Simulation summary

compound, space group, system, functional, density of states within about 0.2 eV of the Fermi level [states/eV per atom]
TaIrSi, Pnma, "(1 1 0) facet, 6.5 Å film", GGA-PBEsol, 0.640
1T-Ta2CS2, -, "nanosheet, 1 layer", TM, 0.281
Ta2NbP3, R32, "(10-10) facet, 4.9 Å film", r²SCAN, 0.721
Pt2AuSn4, R-3m, "(0001) surface, 9.2 Å film", r²SCAN, 0.593